DFT results

β-Cr2N, +0.75% equibiaxial strain in (0001) by PBEsol => ε⊥ (normal to the (0001) plane) -0.818 %
MnIr2Au (Pmm2) by PBE (remark: not the ground state) => formation energy 0.07 eV per atom
LiSrGaP2 (I-4m2, tetragonal), uniaxial strain ∥ [110]: -2% by PBEsol => volume 19.1 A^3/atom
NiCu2 (Fm-3m) by PBEsol => volume 13.0 A^3/atom
Mo3ReS8 (Pmm2) by LDA => calculated band gap Eg 0.00 eV
Hf2ZrSe6 (P-3m1, trigonal), +1.6% biaxial strain parallel to (0001), zero out-of-plane strain by SevenNet-0+D3(BJ) (machine-learned potential) (remark: without LO-TO splitting) => highest Γ-point phonon frequency 238 cm⁻¹
SiGe2N4 (P21/m, monoclinic) by PBE => minimum distance from N to its nearest neighbors 1.739 angstrom, distance from N to its farthest first-shell neighbor 1.871 angstrom
GeSi3O8 (P2/m, monoclinic), -1% equibiaxial strain in (001) by GW (G0W0 from PBE) => calculated band gap Eg 6.35 eV